First-principles data

Crystal  Space group  System  Method  Cleavage energy [J/m2]
1T-titanium ditelluride  No. 164  atomically thin sheet, 2 layers thick  PBE+D3(BJ)  0.67
Sn2S3Se  Cm  sheet, 2 layers  SevenNet-l3i5+D3(BJ) (machine-learned potential)  0.33
BiPTa2O4S4  No. 8  atomically thin sheet, 2 layers thick  PBE+D3(BJ)  0.38
2H-tungsten ditelluride  -  atomically thin sheet, 2 layers thick  PBE+rVV10L  0.35
Ag4BrClI2  No. 107  atomically thin sheet, 2 layers thick  PBE+D3(BJ)  0.36
InGaSe2 (indium gallium selenide)  No. 160  atomically thin sheet, 4 layers thick  MACE-MPA-0+D3(BJ) (machine-learned potential)  0.33
1T-tin diselenide  No. 164  atomically thin sheet, 5 layers thick  PET-OMat-S+D3(BJ) (machine-learned potential)  0.39
GeSSe  No. 156  atomically thin sheet, 2 layers thick  DFT (LDA)  0.19